Sr2BiNbO6 (Pmm2), on the lattice of Ba2BiNbO6 | PBE0@PBE | computed bandgap energy: 3.5 eV